{"compound": "TaCrLu2O7", "space_group": "#91", "method": "harmonic phonons (r2SCAN+U, with PBEsol+U's Born charges)", "lowest optical phonon frequency at Γ from r2SCAN+U (negative if imaginary) [cm^-1]": -4, "ω_max(Γ) (r2SCAN+U, no LO-TO splitting) [cm^-1]": 863, "wavenumber of the softest cell-doubling mode from r²SCAN+U (negative when imaginary) [cm^-1]": 17, "highest r2SCAN+U phonon frequency [cm^-1]": 871}
{"compound": "Ti3O4", "space_group": "#62", "method": "r2SCAN+U, harmonic", "lowest optical phonon frequency at Γ from r2SCAN+U (negative if imaginary) [cm^-1]": 129, "ω_max(Γ) (r2SCAN+U, no LO-TO splitting) [cm^-1]": 633, "wavenumber of the softest cell-doubling mode from r²SCAN+U (negative when imaginary) [cm^-1]": 78, "frequency of the most unstable phonon mode from r²SCAN+U (negative, or 0 if all modes are stable) [cm^-1]": 0, "highest r2SCAN+U phonon frequency [cm^-1]": 637, "⟨ωph⟩ (r2SCAN+U) [cm^-1]": 392}
{"compound": "VMnF4", "space_group": "#10", "method": "harmonic phonons (r2SCAN+U, with PBEsol+U's Born charges)", "lowest optical phonon frequency at Γ from r2SCAN+U (negative if imaginary) [cm^-1]": 25, "ω_max(Γ) (r2SCAN+U, no LO-TO splitting) [cm^-1]": 522, "wavenumber of the softest cell-doubling mode from r²SCAN+U (negative when imaginary) [cm^-1]": 14, "frequency of the most unstable phonon mode from r²SCAN+U (negative, or 0 if all modes are stable) [cm^-1]": 0, "highest r2SCAN+U phonon frequency [cm^-1]": 524, "⟨ωph⟩ (r2SCAN+U) [cm^-1]": 266}
{"compound": "MnZnO2", "space_group": "#122", "method": "harmonic phonons (r2SCAN+U, with PBEsol+U's Born charges)", "lowest optical phonon frequency at Γ from r2SCAN+U (negative if imaginary) [cm^-1]": 124, "ω_max(Γ) (r2SCAN+U, no LO-TO splitting) [cm^-1]": 530, "wavenumber of the softest cell-doubling mode from r²SCAN+U (negative when imaginary) [cm^-1]": 80, "frequency of the most unstable phonon mode from r²SCAN+U (negative, or 0 if all modes are stable) [cm^-1]": 0, "highest r2SCAN+U phonon frequency [cm^-1]": 546, "⟨ωph⟩ (r2SCAN+U) [cm^-1]": 308}
{"compound": "NaCuO2", "space_group": "Pnma", "method": "r2SCAN+U, harmonic", "lowest optical phonon frequency at Γ from r2SCAN+U (negative if imaginary) [cm^-1]": 32, "ω_max(Γ) (r2SCAN+U, no LO-TO splitting) [cm^-1]": 698, "wavenumber of the softest cell-doubling mode from r²SCAN+U (negative when imaginary) [cm^-1]": 18, "frequency of the most unstable phonon mode from r²SCAN+U (negative, or 0 if all modes are stable) [cm^-1]": 0, "highest r2SCAN+U phonon frequency [cm^-1]": 714, "⟨ωph⟩ (r2SCAN+U) [cm^-1]": 342}